Calculated properties

According to HSE06-D3(BJ)//r2SCAN+rVV10, the etch step (*O)2Si(OH)2 + HF(g) + HF(g) → (*O)2SiF(OH) + HF(g) + H2O(g) (HF replacing OH, with a second HF as the proton's relay) on α-quartz SiO2(0001) with 9.7 geminal silanols per nm² (1.44 nm² cell) (remark: r2SCAN+rVV10 missed its lab check on barriers) has an activation barrier (from the adsorbed state) of 0.99 eV.